First-principles data

Within r2SCAN, orthorhombic scandium tantalum nitride (Sc4TaN5) [Immm, No. 71] is found to have an E_form of -2.0 eV/atom.